First-principles data

compound	symmetry	theory	compression modulus [GPa]
Cl<sub>4</sub>Cs<sub>2</sub>Zn	I4/mmm	BEEF-vdW	14
Cl<sub>6</sub>KMgRh	P312	PET-OMAD-S (machine-learned potential)	22
ZrSn2C3	Imm2	GGA-PBEsol	136
Mo4C3	R3m	GGA-PBEsol	323
Al<sub>4</sub>As<sub>2</sub>NP	P-4m2	PET-OMAD-S (machine-learned potential)	89
Li2BaCaAs2	P-3m1	GGA-PBEsol	43
Cd<sub>2</sub>MgSe<sub>4</sub>Zn	Pm	GGA-PBEsol	53
Mo<sub>2</sub>Ti<sub>3</sub>	R-3m	HISS	179
Br<sub>2</sub>Cl<sub>4</sub>Cs<sub>2</sub>Zr	C2/m	PET-OMAD-S (machine-learned potential)	12
Na2CuGaF6	C2/m	GGA-PBEsol	35
Al<sub>4</sub>AsNP<sub>2</sub>	Cm	GGA-PBEsol	96
NbNiAl	F-43m	GGA-PBEsol	163